r2SCAN predicts that CoMo<sub>3</sub>B<sub>3</sub>(130) surface in Cmcm, orthorhombic (spin polarisation off) has a work function of 4.78 eV. r2SCAN+rVV10 gives K<sub>3</sub>Cs(10-10) surface in P6<sub>3</sub>/mmc, hexagonal a work function of 2.14 eV.